Computed values

Formula  Space group  System  Theory  Remark  Result
non-crystalline In–Ga–Zn oxide with [In]:[Ga]:[Zn] = 3:2:1  -  O atom (bonded to 4 In; 3.27 Å from the defect) at an O vacancy (charge +2; the missing O was bonded to 1 In, 1 Ga and 1 Zn; nearest metals In at 2.2 Å, Ga at 2.5 Å, Zn at 2.7 Å, Zn at 2.7 Å and In at 3.5 Å)  HSE06 on r²SCAN geometries  such values missed their lab check; a learned potential made the glass  ¹⁷O quadrupole coupling C_Q (eQV_zz/h) 1.92 MHz
beta-Ga2O3  C2/m  Be on Ga's site next to Sn on Ga's site, charge +1, spin 1/2, on the Ga site with 4 O at a mean 1.84 Å and the Ga site with 6 O at a mean 2.00 Å, about Cs symmetry, nucleus: Ga with 6 O at 1.94 to 2.09 Å, 4.18 Å from the atom with the most spin, mean of 2 alike  DD-PBE0 on HSE06 geometries  -  ⁶⁹Ga nuclear quadrupole coupling eQV_zz/h 9.87 MHz; atomic spin population (Voronoi partitioning) 0.000 electrons
a-SiO2 (4.1 OH/nm²)  -  band of the Si-O stretch of OH bonded to Si (mixed with the bend of OH bonded to Si; motion of the slab's own bonds; the higher in wavenumber of 2 such; one mode per cell) at the reacting site after the step O-H* + SiCl4 → O-SiCl3* + HCl, 1.5 nm² cell  DFT-PBEsol  not checked against measurements; one small patch, and a learned potential made the glass; another conformer than in r2SCAN+rVV10; the product may have lower forms; less sure, as it couples to atoms that were held  IR intensity per cell with the field normal to the surface 0.0 km/mol
CHCHCHCHCCH* fragmentation step giving CHCHCHCH* + CHC* on a HfN(100) slab with an Hf/N mixed termination  -  -  rev-vdW-DF2  this method missed its lab check; a much lower path may exist  intrinsic activation energy of the surface step, from the adsorbed reactant 1.33 eV
nitrided SiO2/4H-SiC (polar faces)  -  C atom (bonded to 3 Si at 1.79 to 1.83 Å; 0.0 Å from the defect's centre; 0.9 Å into the 4H-SiC from the interface at the C face (000-1) of 4H-SiC) at a C dangling bond (backed by three Si) (charge -1; 0.9 Å into the 4H-SiC from the interface at the C face (000-1) of 4H-SiC) in a stack  PBEsol ΔSCF on HSE06 geometries  atoms' shifts narrowly missed their lab check; one small model of the interface  C 1s binding energy minus its average over interior sites of the 4H-SiC without the defect -1.60 eV; initial-state (IS) core-level shift ΔEIS of C 1s, with the mean binding energy inside defect-free 4H-SiC taken as zero -1.53 eV; screening contribution to the C 1s binding-energy shift, referenced to the average peak position inside the 4H-SiC without the defect -0.07 eV
Ga-Zn-O in the amorphous phase (Ga:Zn at. ratio 1:1)  -  Ga atom (neighbours O at 1.89, 1.96, 2.10, 2.17 and 2.27 Å; H at 1.63 Å; nearest metal Ga at 2.97 Å; 1.63 Å from the defect) at interstitial H (charge -1; as H on metal; nearest metals Ga at 1.6 Å, Zn at 2.2 Å, Ga at 2.5 Å, Zn at 2.9 Å and Zn at 3.0 Å)  HSE06 on r²SCAN geometries  such values missed their lab check; a learned potential made the glass; usually not the lowest form at this charge; the sign means little, as η is near 1  ⁷¹Ga quadrupolar coupling constant C_Q 34.4 MHz; EFG asymmetry parameter η 0.97
gaseous SnH2Br2  -  name: dibromodihydridotin  binary-encounter-Bethe (BEB) theory on Hartree-Fock orbitals with an ωB97M-V threshold  this method missed its lab check  σ_max (total electron-impact ionization) 12.5 Å²
fluorinated rutile SnO2(110), with 9.3 F per nm²  -  reaction Sn* + 4 F* + 3 HCOOH(g) → Sn vacancy + SnF(HCOO)3(g) + 3 HF(g) at a top Sn atom (originally bonded to 5 O and 1 F), 1.29 nm² cell  rev-vdW-DF2//r²SCAN+rVV10  r2SCAN+rVV10 missed its lab check on which materials etch; sensitive to the slab's thickness  overall ΔE per removed atom 4.24 eV
W dopant at the coincident-lattice interphase boundary between Rh(111) and body-centred cubic Ta(110)  -  one solute atom per 0.75 nm², matched at 6:5 surface cells, rotated by 19.5°, Ta strained by -0.4% and -2.4%  DFT-r2SCAN  not checked against measurements; an idealized interface, with no sites tried inside the Ta; the host has moments that may be an artifact; the conductor would break within itself first  solute segregation energy from a bulk Rh substitutional site to the Ta fracture surface (negative = favourable) 3.04 eV
substitutional N on an O site with added H near the amorphous Al2O3/amorphous InGaZnO4 interface  -  2.5 Å into the amorphous InGaZnO4 from interface 1  DFT-HSE06  one site in one model; the passivant doesn't stay bonded at the defect  total spin moment in charge state +5 1 Bohr magnetons; highest Hirshfeld atomic spin density, on N, q = +5 0.51 Bohr magnetons
Ru(0001)/a-SiO2/Ru(0001) stack with 1.1 extra O atoms per nm²  -  Si atom (bonded to 3 O at 1.65 to 1.67 Å and 1 N at 1.65 Å; bonded to the added N; 5.4 Å into the amorphous SiO2 from the electrode's outer plane) at N on O's site (4.4 Å into the amorphous SiO2 from the electrode's outer plane) in a stack  LAK ΔSCF on r²SCAN geometries  atoms' shifts narrowly missed their lab check; one small model of the interface; the shift's zero is unsure by a few tenths of an eV; the frozen core made Si's shifts 12% too large in test molecules  Si 2p core-level shift (CLS) referenced to the average binding energy 3 to 5.5 Å from the metal in amorphous SiO2 with the defect absent -2.48 eV
SiH3SiH2 adsorbed on Si-terminated IrSi(011) (axes b < a < c) precovered with 4.4 PF3 per nm²  -  1.57 nm² cell  r²SCAN+rVV10//rev-vdW-DF2  the same calculation in rev-vdW-DF2 missed its lab check on clean surfaces; the surface itself rearranges; a bond is so stretched that an adsorbate may be little more than its pieces  formation energy w.r.t. SiH4(g) + H2(g) -0.89 eV